Computed values

Task: estimate the B3LYP-D4/C-PCM result for the Ge-Ge oxidation step for SiGe in aqueous H2O2 (cluster model: Ge(GeH3)(SiH3)(OH)-GeH3) (3 additional explicit water molecules, 1 M etchant, single-step oxidation) (remark: this method missed its lab check; a lower path may exist; ωB97M-V's barriers for Ge and SiGe are far above those from measured etch rates).
Answer: increase in Gibbs energy at 25 °C across the pair of points setting the barrier in ωB97M-V 137.5 kJ mol⁻¹

Q: What does optB88-vdW//rev-vdW-DF2 give for the reaction Ru(cymene)(tmm)* → Ru(cyclo[C(CH(CH3)2)CHCHC(CH2)CHCH])(tmm)* + H* on Ru(0001) precovered with 10.1 H per nm² (1.59 nm² cell, cymene: p-cymene, tmm: trimethylenemethane) (remark: the same calculation in rev-vdW-DF2 missed its lab check on clean surfaces' barriers; the search may have missed a lower arrangement of the layer)?
A: The reaction barrier measured from the adsorbed reactant is 0.37 eV.

Task: estimate the rev-vdW-DF2//r2SCAN+rVV10 result for WF6 on the (001) face of fluorinated monoclinic ZrO2 with 7.5 bridging F/nm² (0.93 intact molecules per nm²) (remark: not checked against measurements).
Answer: ΔE_ads (negative means binding) -0.86 eV

Task: estimate the HISS result for a Si dangling bond (backed by one Ge, one O and one Si) near the interface of SiO2 on Si0.5Ge0.5(001) strained to Si (0.7 Å into the Si0.5Ge0.5 from interface 2, total charge 0, reaction: Si• + HF → Si-F + H) (remark: one path at one site in one model; the released atom ends up bonded, not free; an end point may not be fully relaxed; the climb out of an intermediate well exceeds this barrier; more than one step, with one saddle converged; the path dips below its start; not checked against measurements).
Answer: energy barrier from the initial state to the transition state 0.33 eV

Task: estimate the PBEsol result for the band of the scissor of SiH2 bonded to two Si (mixed with the antisymmetric deformation of SiH3 bonded to Si; one mode per cell) at the reacting site after the step Si2H6(g) → Si2H5* + H* (at the two atoms of one dimer (bare Si and bare Si)) on clean Si0.5Ge0.5(001) (2 × 1) (A_cell = 2.5 nm²) (remark: the product may have lower forms).
Answer: ω_harm 854 cm⁻¹

Task: estimate the LAK on r2SCAN geometries result for a Ga atom (bonded to 5 O at 1.87 to 2.04 Å) in amorphous ternary oxide containing indium and gallium in a mole ratio of 1 to 5 (melt-quench model no. 8, without defects) (remark: such values missed their lab check; a learned potential made the glass).
Answer: ⁷¹Ga quadrupole coupling C_Q (eQV_zz/h) 9.2 MHz

Task: estimate the RPBE//rev-vdW-DF2 result for Ru(Me-amd)2(CO) adsorbed on Al/Ru-terminated RuAl(110) (Me-amd: N,N'-dimethylacetamidinate) (remark: the same calculation in rev-vdW-DF2 missed its lab check).
Answer: formation energy w.r.t. Ru(s) + CH4(g) + NH3(g) + H2O(g) + H2(g) 12.96 eV

Task: estimate the CCSD(T)//ωB97X-D3(BJ) result for the gas-phase dissociative ionization e⁻ + SbCl2(NHtBu) → SbCl(NHtBu)⁺ + Cl + 2 e⁻ (remark: not checked against measurements).
Answer: thermochemical reaction threshold ΔE(0 K) 10.21 eV

Q: What does PBEsol give for antisite mixing between the sublattices of CoAl (#221) (Bragg–Williams order parameter 0.00, with 1 for perfect order and 0 for complete disorder, initialized ferromagnetically) (remark: the lattice partly rebuilt itself on relaxing; a cell changed shape, which a film might not allow)?
A: The volumetric mass density is 5.92 g/cc and the volume change relative to the perfect crystal with the same number of lattice sites (uncertainty at least 0.5 percentage points) is 7.3 %.

Q: What does HISS give for a missing oxygen atom near the interface of o-Hf0.5Zr0.5O2(100) on a-Al2O3 (0.1 Å into the orthorhombic Hf0.5Zr0.5O2 from interface 2, total charge +1, reaction: H in the O vacancy → the vacancy + H on a nearby anion) (remark: one path at one site in one model; the reactants have a lower arrangement; not checked against measurements)?
A: The energy barrier from the initial state to the transition state is 3.29 eV.

Task: estimate the r2SCAN on HSE06 geometries result for Ni incorporated on the Zn sublattice (NiZn) in ZnO (charge 0, spin 1, about Cs symmetry, nucleus: Ni with 4 O at 1.96 to 1.99 Å, part of the defect and with the most spin) (remark: not checked against measurements).
Answer: nuclear quadrupole coupling constant e²qQ/h of ⁶¹Ni -24.8 MHz

Task: estimate the optB86b-vdW on r2SCAN geometries result for solute Ti atoms in OsAl (#221) (rich limits from the elemental reference phases or the onset of spontaneous vacancy formation, neglecting secondary compound phases) (remark: the same calculation in r2SCAN missed its lab check).
Answer: Q (V_Al mechanism, equilibrium, Os-rich, from the most stable site) 6.44 eV and equilibrium activation energy Q for diffusion via Al vacancies in the Al-rich limit, measured from its lowest-energy site 7.21 eV

Q: What does PBEsol ΔSCF on r2SCAN+rVV10 geometries give for a C atom (bonded to 3 H and C; 2.9 Å above the adsorbate-free surface's top heavy atom; one of 2 alike) of intact adsorbed AlEt3 on clean GaAs(110) (adsorption density 0.74 nm⁻²) (remark: not checked against measurements; partly dissociated, with a bond stretched by over 18%)?
A: The C 1s chemical shift ΔE_b against C with 3 H and one C as neighbours in a free triethylaluminium (TEAl) molecule is -0.86 eV.

Task: estimate the result of a mean-field microkinetic model on r2SCAN+rVV10//rev-vdW-DF2 (worse than guessing on published processes) for thermal ALD of Pt on Pt(111) from PtF6, then (CH3)2NNH2 (doses: 10 Pa for 2 s then 100 Pa for 10 s, with 5 s purges) (remark: this model missed its lab check; etching, with solid C favoured; that may be false, as this functional puts deposition too far uphill).
Answer: net GPC (Pt, 400 °C) -1.4 atoms/nm²

Q: What does r2SCAN give for W substituting for Ru at the RuAl(110)/Si-terminated 3C-SiC(111) coincidence interface (substituting on the most compressed Ru site, one solute atom per 1.64 nm², matched at 13:20 surface cells, rotated by 16.1°, SiC strained by 0.8% and -1.3%) (remark: not checked against measurements; an idealized interface, with no sites tried inside the SiC; the host has moments that may be an artifact)?
A: The impurity segregation energy with respect to a substitutional lattice site in bulk RuAl (negative if bound) is 0.30 eV.

Q: What does harmonic transition-state theory on rev-vdW-DF2 give for the reaction Rh(MeCp)* → Rh(cyclo[C(CH2)CHCHCHCH])* + H* on Rh(100) (remark: this method missed its lab check on barriers; an adsorbate's ring lies on the surface, and has nearly left its metal; the barrier may be too low, as DFT didn't follow the whole path)?
A: The log10 of the reverse rate constant in s⁻¹ at 300 °C, per site at unit coverages is 5.0.

Task: estimate the HSE06 on r2SCAN geometries result for an O atom (bonded to 2 Ga and 1 Zn; 3.91 Å from the defect) at an O vacancy (charge +2; the missing O was bonded to 3 Zn; nearest metals Zn at 2.1 Å, Zn at 2.7 Å, Zn at 2.7 Å, Ga at 3.2 Å and Zn at 3.3 Å) in amorphous ternary oxide containing gallium and zinc in a mole ratio of 1 to 2 (remark: such values missed their lab check; a learned potential made the glass; includes a lasting rearrangement of the glass).
Answer: electric quadrupole coupling constant C_Q of the O-17 nucleus 5.47 MHz

Task: estimate the r2SCAN+rVV10 result for a gain peak (mostly the Si-H stretch of SiH bonded to three Si; the highest in wavenumber of 3 such) in the infrared difference spectrum (after less before, reacting groups only, field normal to the surface, 20 cm-1 line width) of the step Si-H* + Ir(acac)3 → Si-Ir(acac)2* + Hacac on Si(100)-(2×1), with one H on each dimer atom (1.2 nm² cell) (remark: not checked against measurements; the product may have lower forms).
Answer: per-cell gain in infrared absorption intensity, given as that of one equally tall line 7.1 km/mol

Task: estimate the PBEsol on HSE06 geometries result for C on B's site next to a vacancy of B in h-BN (P63/mmc) (at the measured lattice, charge 0, spin 1, about Cs symmetry, nucleus: N with 3 B at 1.44 to 1.46 Å, 2.39 Å from the atom with the most spin) (remark: not fully relaxed).
Answer: a_iso(¹⁴N) 6.14 MHz, nitrogen-14 anisotropic hyperfine parameter (A∥ − a)/2 1.38 MHz and ∫(ρ↑ − ρ↓) dV over the atom's Voronoi cell 0.044 electrons

Task: estimate the HSE06 result for the P-Y pair (PSi–YZr) in zircon-type ZrSiO4 (energetically preferred configuration in each charge state) (remark: the pair may not be bound; not checked against measurements).
Answer: hydrostatic strain-induced shift in formation energy for charge state q = -2 at ΔV/V = -1.5%, with E_F at the valence band maximum 290 meV, hydrostatic strain-induced shift in formation energy for charge state q = -2 at ΔV/V = +1.5%, with E_F at the valence band maximum -301 meV, strain-induced shift in formation energy under -2% in-plane biaxial strain on (001), q = -2, E_F = E_VBM 356 meV, strain-induced shift in formation energy under +2% in-plane biaxial strain on (001), q = -2, E_F = E_VBM -368 meV, ΔE_form (-1% strain, uniaxial stress ∥ [100], q = -2, E_F at VBM, most stable orientation) 79 meV and ΔE_form (+1% strain, uniaxial stress ∥ [100], q = -2, E_F at VBM, most stable orientation) -85 meV

Q: What does a mean-field microkinetic model on rev-vdW-DF2 (worse than guessing on published processes) give for thermal ALD of ScSi on Sc/Si-terminated ScSi(010) (axes c < a < b) from Sc(MeCp)3, then Si2H6 (doses: 10 Pa for 2 s then 100 Pa for 10 s, with 5 s purges) (remark: this model missed its lab check; the model has no silicide that is richer in Si; growth from the precursor alone may be false; the precursor already loosens a ligand as it lands; the model has no sink for the precursor's carbon, so any that stays limits growth; no growth of ScSi, with solid SiC favoured; that may be false, as this functional puts deposition too far uphill)?
A: The net GPC (Sc, 200 °C) is 0.00 atoms/nm² and the net GPC (Sc, 300 °C) is 0.00 atoms/nm².

Task: estimate the r2SCAN+rVV10 result for single Cd atom on free-standing monolayer 1H-WS2 with one S of the top layer substituted by O (adsorbed state for incidence from below) (remark: this method missed its lab check).
Answer: out-of-plane position relative to the sheet center plane -4.54 Å

Task: estimate the B3LYP-D4/C-PCM with 12 explicit outer waters result for the water-solvated [Ru(C2H3O2)3(H2O)3] complex (octahedral, doublet, ligand bound by 3 carboxyl O; ligand, in any protonation state: acetate).
Answer: avg. d(Ru–O_carboxyl) 2.044 Å, ⟨r(Ru–OH2)⟩ 2.069 Å, number of solute–outer water hydrogen bonds with the solute as donor 3 and n_HB accepted from outer-shell waters 6

Q: What does r2SCAN give for an In atom (bonded to 6 O; 3.56 Å from the defect) at two interstitial H from a split H2 (charge 0; as one H on metal and a hydroxyl; the metals nearest to either H are In at 1.7 Å, Zn at 2.5 Å, Ga at 2.6 Å, In at 2.6 Å and Ga at 3.0 Å) in amorphous indium gallium zinc oxide with an atomic ratio of In:Ga:Zn = 2:1:1 (remark: not checked against measurements; a learned potential made the glass; the structure isn't a minimum in HSE06; with the core hole its sign may differ)?
A: The initial-state ΔBE(In 1s) vs. the In mean in the defect-free film is 0.25 eV and the initial-state contribution to the In 1s binding energy shift, referenced to the same atom with no defect present is 0.09 eV.